amorphous In-Ga oxide (In:Ga = 1:5), Ga atom (bonded to 4 O; 1.62 Å from the defect) at an O vacancy with one H 3.2 Å away (charge -1; as H on metal; the missing O was bonded to 3 Ga; the metals nearest to the vacant site are Ga at 1.6 Å, In at 1.8 Å, Ga at 2.1 Å, Ga at 3.1 Å and Ga at 3.4 Å) by r²SCAN (remark: such values missed their lab check; a learned potential made the glass; metals trap two of the electrons, and in HSE06 such forms are almost never as stable as charge +1) -> quadrupole coupling C_Q of ⁷¹Ga -21.2 MHz, field-gradient asymmetry η 0.56
non-crystalline Ga2O3, Ga atom (bonded to 6 O; to 5 O without the defect; 3.98 Å from the defect) at an O vacancy with one H 2.3 Å away (charge -1; as H on metal; the missing O was bonded to 3 Ga; the metals nearest to the vacant site are Ga at 1.0 Å, Ga at 1.7 Å, Ga at 3.0 Å, Ga at 3.5 Å and Ga at 3.6 Å) by HSE06 on r2SCAN geometries (remark: such values missed their lab check; a learned potential made the glass; metals trap two of the electrons; includes a lasting rearrangement of the glass) -> quadrupole coupling C_Q of ⁷¹Ga 16.4 MHz
amorphous Ga-Zn oxide (Ga:Zn = 5:1), Ga atom (bonded to 4 O; 3.04 Å from the defect) (the higher in coupling of 2 such) at an O vacancy holding two H (charge 0; as two H on metals; the missing O was bonded to 3 Ga; nearest metals Ga at 1.8 Å, Ga at 2.1 Å, Ga at 2.2 Å, Ga at 3.1 Å and Zn at 3.4 Å) by HSE06 on r2SCAN geometries (remark: such values missed their lab check; a learned potential made the glass; the sign means little, as η is near 1) -> quadrupole coupling C_Q of ⁷¹Ga 17.6 MHz